{"formula": "Nb5Ni4P4", "sg": "I4/m", "case": "(231) surface", "xc": "DFT (r2SCAN)", "remark": "on (231), next to Nb and P", "r2SCAN energy of N₂ fragments coadsorbed on neighboring sites [eV]": -0.83}
{"formula": "Ti36N", "sg": "P-3m1", "case": "no spin", "xc": "DFT (r2SCAN)", "computed band gap E_g [eV]": 0.0}
{"formula": "Ba3MgSb2O9", "sg": "P63/mmc", "xc": "DD-r2SCANH with spin-orbit coupling", "computed band gap E_g [eV]": 6.2}
{"formula": "La₁₁Ni₄Ag₉", "sg": "#65", "xc": "r2SCAN+rVV10", "ΔE_f [eV atom⁻¹]": -0.3}
{"formula": "Ti₃GaO", "sg": "#63", "xc": "DFT (r2SCAN)", "mass per unit volume [g cm⁻³]": 5.67, "E_compound − E_competing phases [meV/atom]": -21, "E_coh per atom [eV atom⁻¹]": 5.40, "N(E_F) [per eV per atom]": 0.65}
{"formula": "Pt₆Si₅(101̄) surface", "sg": "#11", "xc": "DFT (r2SCAN)", "γ_surf [J m-2]": 1.7}
{"formula": "SrCu₂GeSe₄", "sg": "#40", "xc": "hybrid DFT (HSE06)", "atomic volume [Å³/atom]": 24}
{"formula": "Fe5Ga", "sg": "Cmmm", "xc": "DFT (r2SCAN)", "magnetization M [Bohr magnetons per atom]": 2.2}
{"formula": "LaPd₂Ga₂(100) surface", "sg": "#129", "xc": "DFT (r2SCAN)", "γ_surf [J m-2]": 1.2}
{"formula": "LiNbO3-type zinc metastannate", "xc": "G0W0@r2SCAN (with r2SCAN's spin-orbit coupling added)", "computed lowest direct energy gap at the G0W0 level including spin–orbit interaction [eV]": 3.56, "smallest vertical gap minus band gap by single-shot GW including spin-orbit effects [eV]": 0.00}
{"formula": "Zr₃SiC", "sg": "#63", "xc": "DFT (r2SCAN)", "ΔE_f [eV atom⁻¹]": -0.9}
{"formula": "β-silver molybdate", "xc": "r2SCAN+rVV10", "magnetization M [Bohr magnetons per atom]": 0.0}
{"formula": "PdRu₂Nb₄Te₁₂(401̄) surface", "sg": "#12", "xc": "r2SCAN+rVV10", "workfunction [eV]": 5.0}
{"formula": "fluorite-type PtSn2", "sg": "Fm-3m", "case": "(111) surface", "xc": "DFT (r2SCAN)", "workfunction [eV]": 4.3}
{"formula": "NdCoGa", "sg": "#62", "xc": "DFT (r2SCAN)", "ΔE_f [eV atom⁻¹]": -0.4}
{"formula": "Sr2Sc2O5", "sg": "C2/m", "xc": "hybrid DFT (HSE06)", "computed band gap E_g [eV]": 5.2}
{"formula": "brannerite-type manganese metavanadate", "sg": "#12", "xc": "DFT (r2SCAN)", "modulus of rigidity (G) [GPa]": 44, "E [GPa]": 110}
{"formula": "ZrNb(PO₄)₃", "sg": "#161", "xc": "hybrid DFT (HSE06)", "computed band gap E_g [eV]": 4.7}
{"formula": "ScHf2Sn", "sg": "Cmcm", "xc": "r2SCAN+rVV10", "magnetization M [Bohr magnetons per atom]": 0.0}
{"formula": "Ag(C5H5N)(SCN)", "sg": "P212121", "xc": "DFT (r2SCAN)", "ion-clamped dielectric constant (r²SCAN)": 3.07}
{"formula": "Ga₃O₃N(110) surface", "sg": "#44", "xc": "DFT (r2SCAN)", "E_vac − E_VBM [eV]": 5.5}
{"formula": "NiVO₄(001) surface", "sg": "#15", "case": "slab: large", "xc": "the study of adsorption in HSE06+D4 (starting from r2SCAN's structures)", "E_ads of OH (HSE06+D4) [eV]": 1.107}
{"formula": "Ba₇MgSn₁₂O₃₂", "sg": "#8", "case": "spin-unpolarized", "xc": "r2SCANh", "computed band gap E_g [eV]": 3.5}
{"formula": "GeVO₄(100) surface", "sg": "#109", "xc": "r2SCAN+U", "remark": "with the H2O split", "energy change upon H₂O adsorption on a metal or metalloid ion [eV]": -1.18, "E_ads(CO) − E_ads(H₂O) on a metal or metalloid ion [eV]": 0.61}